Calculated properties

α-cristobalite SiO2(101) with 4.9 single silanols per nm², band of the bend of OH bonded to Si (mixed with the Si-O stretch of OH bonded to Si; motion of the slab's own bonds; the 5th highest in wavenumber of 6 such; one mode per cell) at the reacting site before the step Si-O-H* + HfCl4 → Si-O-HfCl3* + HCl (earlier: SiCl4 binds at O-H and loses Cl as HCl, then H2O replaces the grafted group's Cl with OH, releasing HCl (three times)), 1.6 nm² cell; rev-vdW-DF2 (remark: not checked against measurements); absolute IR intensity A per cell (E-field perpendicular to the surface) 23 km/mol